Simulation summary

When Cu<sub>3</sub>As<sub>2</sub>O<sub>8</sub> (space group P-1, #2) (ε_[100] = -1.5%, uniaxial) is calculated with HSE06 (remark: not the ground state), the maximum site-projected spin moment is 0.788 μ_B, the ΔE vs. the undeformed cell is 0.777 meV per atom and the σ<sub>uniaxial</sub> (tensile > 0) is -1.324 GPa. When C<sub>12</sub>H<sub>12</sub>Br<sub>2</sub>Cl<sub>2</sub>CuN<sub>2</sub> (space group P-1, #2) (-1.5% equibiaxial strain in (001)) is calculated with N12-SX, the maximum site-projected spin moment is 0.599 μ_B. When Mg2VO3 (space group Immm) is calculated with TASK, the maximum site-projected spin moment is 2.664 μ_B. When Mg3ZnV2O8 (space group R-3m) is calculated with LAK, the maximum site-projected spin moment is 1.039 μ_B.